We ran optB88-vdW//rev-vdW-DF2 on the elementary step *CH + *O → *C + *OH over Mo(321) (remark: not checked against measurements) and found that its reaction energy at infinite separation of the adsorbed species is 0.59 eV.
We ran RPBE//rev-vdW-DF2 on Al(CH<sub>3</sub>)<sub>3</sub>F* dissociation to Al(CH<sub>3</sub>)<sub>3</sub>* + F* at the (0001) surface of ruthenium (remark: this method puts whole depositions too far uphill; a bond is so stretched that an adsorbate may be little more than its pieces; a pose with a barely broken bond is lower) and found that its reaction energy at infinite separation of the adsorbed species is 1.46 eV.